Calculated properties

We ran r²SCAN+rVV10 on a free-standing (1̄11) slab of monoclinic (P21/c) Hf₀.₅Zr₀.₅O₂ with 5 cation layers (cations ordered in alternating Hf and Zr planes, 1 HCl per surface, in-plane cell area 44 Å²) (remark: not checked against measurements) and found that its separation of cation layers 1 and 2 (layer 1 outermost, mean of the two faces) is 3.130 angstrom and its separation of cation layers 2 and 3 (layer 1 outermost, mean of the two faces) is 3.149 angstrom. We ran r²SCAN+rVV10 on a free-standing (011) slab of polar orthorhombic (Pca21) HfO₂ with 12 cation layers (polar axis [001], coverage of 3 H₂O per 37 Å² on each face, with 1 H⁺ per 37 Å² shifted from the positive face to the negative face) (remark: not checked against measurements) and found that its vertical distance from cation layer 1 to cation layer 2, counted from the surface with positive bound charge is 1.669 angstrom, its vertical distance from cation layer 2 to cation layer 3, counted from the surface with positive bound charge is 1.826 angstrom, its vertical distance from cation layer 3 to cation layer 4, counted from the surface with positive bound charge is 1.759 angstrom, its vertical distance from cation layer 4 to cation layer 5, counted from the surface with positive bound charge is 1.782 angstrom, its vertical distance from cation layer 5 to cation layer 6, counted from the surface with positive bound charge is 1.771 angstrom and its vertical distance from cation layer 6 to cation layer 7, counted from the surface with positive bound charge is 1.779 angstrom. We ran r²SCAN+rVV10 on a free-standing (101) film of 8 cation layers cut from polar orthorhombic (Pca21) ZrO2 (polar axis c, with 3 HF taken up on each face per 37 Å² cell) (remark: not checked against measurements; it may have no barrier to the lower form; only metastable) and found that its vertical distance from cation layer 1 to cation layer 2, counted from the surface with positive bound charge is 1.553 angstrom, its vertical distance from cation layer 2 to cation layer 3, counted from the surface with positive bound charge is 1.940 angstrom, its vertical distance from cation layer 3 to cation layer 4, counted from the surface with positive bound charge is 1.847 angstrom, its vertical distance from cation layer 4 to cation layer 5, counted from the surface with positive bound charge is 1.847 angstrom, its vertical distance from cation layer 5 to cation layer 6, counted from the surface with positive bound charge is 1.819 angstrom and its vertical distance from cation layer 6 to cation layer 7, counted from the surface with positive bound charge is 1.894 angstrom.